We ran RPA, on RPBE's structures on the (001) surface of Sr3Pd2As3 (Cmcm) and found that its H adsorption energy (RPA) is -0.19 eV.